Simulation summary

transition-state theory on r2SCAN+rVV10 gives the etch step (*Ge)GeH2Cl + HCl(g) → *GeH + GeH2Cl2(g) (HCl breaking the last Ge-Ge back bond) on Ge(111) with a monolayer of H (one on each outermost Ge atom) (1.25 nm² surface cell) (remark: this method missed its lab check on barriers) a log₁₀[r(1 Torr, 25 °C)/s⁻¹] for reaction from the gas phase (r per free site) of -21.3, a log₁₀[r(1 Torr, 250 °C)/s⁻¹] for reaction from the gas phase (r per free site) of -10.8, a log₁₀[r(1 Torr, 600 °C)/s⁻¹] for reaction from the gas phase (r per free site) of -5.1, a log10 of the rate constant in s⁻¹ for passage from the adsorbed state through the TS at 25 °C of -15.5 and a log10 of the rate constant in s⁻¹ for passage from the adsorbed state through the TS at 250 °C of -3.6.
transition-state theory on RPBE//r2SCAN+rVV10 gives the etch step CH3Cl(g) → CH3 (on 1 O) + Cl (on 1 Al), with the surface's O-Al and O-Al formed, and O-Al parted (CH3Cl breaking its C-Cl bond) on bare a-Al2O3 (1.11 nm² surface cell) (remark: not checked against measurements; one patch of a glass that a learned potential made) a log₁₀[r(1 Torr, 250 °C)/s⁻¹] for reaction from the gas phase (r per free site) of -4.9, a log₁₀[r(1 Torr, 600 °C)/s⁻¹] for reaction from the gas phase (r per free site) of -1.9, a log10 of the rate constant in s⁻¹ for passage from the adsorbed state through the TS at 25 °C of -2.7 and a log10 of the rate constant in s⁻¹ for passage from the adsorbed state through the TS at 250 °C of 3.8.
transition-state theory on HSE06-D3(BJ)//r2SCAN+rVV10 with a ωB97M-V cluster correction predicts that the etch step (*Si)2(*SiH)SiI + HI(g) → (*Si)(*SiH)SiI2 + *SiH (HI breaking the Si-Si back bond) on H-Si(100) surface (2×1, 1 H on each dimer atom) (1.18 nm² surface cell) (remark: r2SCAN+rVV10 missed its lab check on barriers; a lower path may exist) has a log₁₀[r(1 Torr, 25 °C)/s⁻¹] for reaction from the gas phase (r per free site) of -23.1, a log₁₀[r(1 Torr, 250 °C)/s⁻¹] for reaction from the gas phase (r per free site) of -12.0, a log₁₀[r(1 Torr, 600 °C)/s⁻¹] for reaction from the gas phase (r per free site) of -5.9, a log10 of the rate constant in s⁻¹ for passage from the adsorbed state through the TS at 25 °C of -16.2 and a log10 of the rate constant in s⁻¹ for passage from the adsorbed state through the TS at 250 °C of -4.0.
transition-state theory on HSE06-D3(BJ)//r2SCAN+rVV10 with a ωB97M-V cluster correction gives the reaction (O)2Zr(C5H5)(NMe2)* + H2O → (O)2Zr(C5H5)(OH)* + HNMe2 (co-reactant's ligand exchange; following O-H* + ZrCp(NMe2)3 → O-Zr(C5H5)(NMe2)2* + HNMe2 and then O-H* + O-Zr(C5H5)(NMe2)2* → (O)2Zr(C5H5)(NMe2)* + HNMe2; the grafted Zr is bonded to two O of the surface) on amorphous SiO2 surface with 4.1 OH groups per square nanometer (1.45 nm² supercell) (remark: r2SCAN+rVV10 missed its lab check on barriers; a higher saddle may lie on the way; one patch of a glass that a learned potential made; the reference surface relaxed to a lower form) a log10 of the pseudo-first-order rate constant (s⁻¹) for reaction of a free site with the gas at 1 Torr and 100 °C of 2.4, a log10 of the pseudo-first-order rate constant (s⁻¹) for reaction of a free site with the gas at 1 Torr and 200 °C of 2.3, a log10 of the pseudo-first-order rate constant (s⁻¹) for reaction of a free site with the gas at 1 Torr and 300 °C of 2.2, a log10 of the pseudo-first-order rate constant (s⁻¹) for reaction of a free site with the gas at 1 Torr and 400 °C of 2.2, a lg(k/s⁻¹) for passage over the barrier from the adsorbed state at 100 °C of 3.7 and a lg(k/s⁻¹) for passage over the barrier from the adsorbed state at 200 °C of 5.2.
transition-state theory on rev-vdW-DF2//r2SCAN+rVV10 predicts that the etch step (*Ge)(*Si)(*SiH)GeH + HF(g) → (*Si)(*SiH)GeHF + *GeH (HF breaking the Ge-Ge back bond) on (100)-oriented Si0.5Ge0.5 with a 2×1 surface whose dimer atoms each carry one H (at the Ge initially bonded to H (1.54 Å), Si (2.40 Å), Si (2.46 Å) and Ge (2.44 Å), breaking its 2.44 Å bond, 1.22 nm² cell) (remark: r2SCAN+rVV10 missed its lab check on barriers; one random arrangement of the alloy) has a log₁₀[r(1 Torr, 25 °C)/s⁻¹] for reaction from the gas phase (r per free site) of -20.0, a log₁₀[r(1 Torr, 250 °C)/s⁻¹] for reaction from the gas phase (r per free site) of -10.0, a log₁₀[r(1 Torr, 600 °C)/s⁻¹] for reaction from the gas phase (r per free site) of -4.7, a log10 of the rate constant in s⁻¹ for passage from the adsorbed state through the TS at 25 °C of -14.0 and a log10 of the rate constant in s⁻¹ for passage from the adsorbed state through the TS at 250 °C of -2.9.
transition-state theory on ωB97M-V//r2SCAN+rVV10 gives the reaction W(CO)6 → W(CO)5* + CO (neutral ligand's displacement) on hydroxylated m-HfO2(-111), OH_t = 2.3 nm⁻² and OH_br = 2.3 nm⁻² (t = terminal, br = bridging) (1.31 nm² surface cell) (remark: not checked against measurements; the barrier may be largely the molecule's release from another site) a log10 of the gas-surface reaction rate in s⁻¹ per free site at a reactant gas pressure of 1 Torr and 100 °C of -7.7, a log10 of the gas-surface reaction rate in s⁻¹ per free site at a reactant gas pressure of 1 Torr and 200 °C of -6.0, a log10 of the gas-surface reaction rate in s⁻¹ per free site at a reactant gas pressure of 1 Torr and 300 °C of -5.0 and a log10 of the gas-surface reaction rate in s⁻¹ per free site at a reactant gas pressure of 1 Torr and 400 °C of -4.2.
transition-state theory on r2SCAN+rVV10 predicts that the reaction SiHCl3(g) → SiCl3* + H* (dissociative adsorption; SiCl3 goes to the Sn atom and H to the Ge atom) at the two atoms of one dimer (bare Ge and bare Sn) on H/Ge(001)-(2×1), H-covered everywhere but the reaction site (2.56 nm² surface cell) (remark: this method missed its lab check on barriers) has a log10 of the gas-surface reaction rate in s⁻¹ per free site at a reactant gas pressure of 1 Torr and 300 °C of -2.0, a log10 of the gas-surface reaction rate in s⁻¹ per free site at a reactant gas pressure of 1 Torr and 400 °C of -1.5, a log10 of the gas-surface reaction rate in s⁻¹ per free site at a reactant gas pressure of 1 Torr and 500 °C of -1.1, a common logarithm of the rate constant in s⁻¹ for the adsorbed reactant to cross the barrier at 300 °C of 5.6, a common logarithm of the rate constant in s⁻¹ for the adsorbed reactant to cross the barrier at 400 °C of 6.5 and a common logarithm of the rate constant in s⁻¹ for the adsorbed reactant to cross the barrier at 500 °C of 7.2.
transition-state theory on HSE06-D3(BJ)//r2SCAN+rVV10 predicts that the reaction Si2H6(g) → SiH3* + SiH3* (dissociative adsorption; SiH3 goes to the Ga atom and SiH3 to the As atom) at the two atoms of one dimer (bare Ga and bare As) on bare GaAs(001)c(4×4)α slab (dimer in the middle position of its block, in-plane cell area 1.28 nm²) (remark: r2SCAN+rVV10 missed its lab check on barriers) has a log10 of the gas-surface reaction rate in s⁻¹ per free site at a reactant gas pressure of 1 Torr and 400 °C of -2.6, a log10 of the gas-surface reaction rate in s⁻¹ per free site at a reactant gas pressure of 1 Torr and 550 °C of -1.7, a log10 of the gas-surface reaction rate in s⁻¹ per free site at a reactant gas pressure of 1 Torr and 700 °C of -1.0, a common logarithm of the rate constant in s⁻¹ for the adsorbed reactant to cross the barrier at 400 °C of 2.9, a common logarithm of the rate constant in s⁻¹ for the adsorbed reactant to cross the barrier at 550 °C of 4.7 and a common logarithm of the rate constant in s⁻¹ for the adsorbed reactant to cross the barrier at 700 °C of 6.0.
transition-state theory on RPBE//r2SCAN+rVV10 predicts that the etch step *GaBr2 + HBr(g) → *GaBr2-Br + H (on 1 As), where Br is shared with In (HBr splitting its H-Br bond; once the site has reacted with 2 HBr) on bare (110)-oriented In0.5Ga0.5As substrate (1.46 nm² surface cell) (remark: not checked against measurements; the alloy is an ordered stand-in; the molecule first splits at other atoms) has a log₁₀[r(1 Torr, 600 °C)/s⁻¹] for reaction from the gas phase (r per free site) of 1.2, a log₁₀ k (s⁻¹) for the step from an intermediate at 25 °C of -2.5, a log₁₀ k (s⁻¹) for the step from an intermediate at 250 °C of 4.0 and a log₁₀ k (s⁻¹) for the step from an intermediate at 600 °C of 7.5.
transition-state theory on rev-vdW-DF2//r2SCAN+rVV10 predicts that the reaction N2H4(g) → NH2* + NH2* (dissociative adsorption; NH2 goes to the N atom and NH2 to the In atom) at two bonded surface atoms (bare In and bare N) on clean (10-10)-oriented InN surface (1.61 nm² surface cell) (remark: r2SCAN+rVV10 missed its lab check on barriers; a higher saddle may lie on the way) has a log10 of the gas-surface reaction rate in s⁻¹ per free site at a reactant gas pressure of 1 Torr and 550 °C of -4.4, a log10 of the gas-surface reaction rate in s⁻¹ per free site at a reactant gas pressure of 1 Torr and 700 °C of -3.0, a common logarithm of the rate constant in s⁻¹ for the adsorbed reactant to cross the barrier at 400 °C of -6.9, a common logarithm of the rate constant in s⁻¹ for the adsorbed reactant to cross the barrier at 550 °C of -2.6 and a common logarithm of the rate constant in s⁻¹ for the adsorbed reactant to cross the barrier at 700 °C of 0.4.
transition-state theory on RPBE//r2SCAN+rVV10 gives the reaction SiH2Cl2(g) + H* → SiH2Cl* + HCl(g) (exchange with a surface group; the two bonds swap partners) at a surface Si atom on H-covered 3C-SiC(001)-2×1 (1.52 nm² cell) (remark: not checked against measurements) a log10 of the gas-surface reaction rate in s⁻¹ per free site at a reactant gas pressure of 1 Torr and 1100 °C of -8.8, a log10 of the gas-surface reaction rate in s⁻¹ per free site at a reactant gas pressure of 1 Torr and 1350 °C of -7.0 and a log10 of the gas-surface reaction rate in s⁻¹ per free site at a reactant gas pressure of 1 Torr and 1600 °C of -5.6.
transition-state theory on HSE06-D3(BJ)//r2SCAN+rVV10 predicts that the etch step (*C)2CH2 + H(g) → (*C)CH3 + *C• (H• breaking the C-C back bond; once the site has reacted with 1 H2) on H-terminated diamond(111) with one H per top C atom (0.88 nm² surface cell) (remark: this method missed its lab check on barriers; semilocal DFT tends to lower or remove radicals' barriers) has a log10 of the rate of passing over the activation barrier in s⁻¹ per available site, gas reactant at 1 Torr, 25 °C of -13.6, a log10 of the rate of passing over the activation barrier in s⁻¹ per available site, gas reactant at 1 Torr, 250 °C of -5.6 and a log10 of the rate of passing over the activation barrier in s⁻¹ per available site, gas reactant at 1 Torr, 600 °C of -1.3.